DFT results

r²SCAN+rVV10 run on SrCr2O3 (Cmmm) finished: rigidity modulus = 66 GPa, E = 165 GPa
r²SCAN+U run on γ-FeO2H (Cmc21) finished: rigidity modulus = 51 GPa, E = 130 GPa
r2SCAN run on BiCuEu (P63/mmc) finished: rigidity modulus = 31 GPa, E = 77 GPa
r²SCAN+rVV10 run on SnGdCsS4 (P21) finished: rigidity modulus = 13 GPa, E = 34 GPa